crystal, symmetry, method, result
IO6PbSc, P312, GGA-PBEsol, volume 15 Å³/atom
intermetallic ZrScGa4, P6/mmm, PET-OMAD-S (machine-learned potential), lowest optical phonon at the zone centre (negative if imaginary) 67.16 cm⁻¹